InGaTe₂ (space group P3m1) | HSEsol | calculated smallest direct gap: 0.917 eV
SrPb₂Te₃ (space group P3̄m1), (112̄0) surface, d_slab = 9.2 Å | sX-LDA | calculated smallest direct gap: 1.913 eV
LaTaO₄ (lanthanum tantalate) (space group I4₁/a) | HSE06 hybrid DFT | calculated smallest direct gap: 6.382 eV
InAl₄As₃Sb₂ (space group Imm2) | HSE12s | calculated smallest direct gap: 1.567 eV